reaction ZrCp2Cl2* + AlCl2* → ZrCp2Cl* + AlCl3* on Al-terminated D023-ZrAl3(110) by rev-vdW-DF2 → dTS(Zr-Cl), breaking bond 3.15 Å, length of the forming Cl-Al bond in the transition state 2.60 Å, abs(ν_imag) at the TS, rigid slab 74 cm⁻¹, transition-state net Bader charge of the adsorbate -1.27 e, E_ZPE(TS) − E_ZPE(IS) 0.00 eV